We ran DFT-PBEsol on HgZn3S4 [Cm] and found that its E_form is -0.65 eV/atom.